Simulation summary

compound; symmetry; case; functional; result
Hf7CN6; R-3m; +2% biaxial strain in the (0001) plane, other dimensions held; PET-OMat-S (machine-learned potential); "strain energy per atom 16.20 meV/atom; average in-plane stress (tensile positive) 10.58 GPa"
N3 Nb2 Ta1; Amm2; ε_[100] = -1%, uniaxial; GGA-PBE; "distance from nitrogen to the furthest atom in its first coordination sphere 2.220 Å; mean transverse normal strain 0.212 %"